ordered LiMgRhIn0.5Ga0.5 in No. 115 | r²SCAN | mean Bader basin volume (Li) 3.4 Å³ | mean Bader basin volume (Mg) 6.3 Å³ | mean Bader basin volume (Rh) 29.5 Å³ | mean Bader basin volume (In) 24.8 Å³ | mean Bader basin volume (Ga) 19.9 Å³
BiSrRbBr6 in No. 163 | r2SCAN+rVV10 | electron density of states mass 13 m_e | effective density of conduction states at 300 K 1.2e+21 per cm³ | distance to the next conduction band 0.00 eV | hole mass 18 m_e | hole density of states mass 18 m_e | effective density of valence states at 300 K 1.9e+21 per cm³